Compound & Space group & Functional & Calculated energy gap [eV] \\
\hline
Ac2MgHfO6 & P2_1/c, monoclinic & HSE06 & 5.54 \\
ScIrTe & F-43m, cubic & HSE06 & 0.12 \\